Simulation summary

* tetragonal (P4mm) PbZr$_{0.5}$Ti$_{0.5}$O$_{3}$(001) sandwiched between short-circuited Cr(001) electrodes, 16 cation planes thick, ending in (Zr,Ti)O2 below and PbO above, ordered alloy, bcc Cr strained to fit the film, abrupt single-domain model, polarized away from the top interface: r2SCAN+rVV10 (remark: not checked against measurements) out-of-plane strain at the film centre with respect to bulk constrained to the same in-plane lattice 0.0 %, average out-of-plane polar cation–anion displacement in the bulk 0.42 Å